- trimethyl(pyrrolidino)silane adsorbed on amorphous SiO2 with 4.1 Si-CH3 per nm², coverage 0.69 per nm², intact: r²SCAN+rVV10 (remark: one small patch, and a learned potential made the glass) d_min(N_ads···H_surf), nonbonded 2.44 Å, largest change in C-C bond length on adsorption 0.016 Å, maximum change in C–N bond length upon adsorption 0.013 Å, maximum change in Si–N bond length upon adsorption 0.012 Å
- 1,3-dimethylimidazol-2-ylidene adsorbed on diamond(100)-(2×1), with one H on each dimer atom, molecularly adsorbed at 0.99 per nm²: r²SCAN+rVV10 d_min(N_ads···H_surf), nonbonded 2.65 Å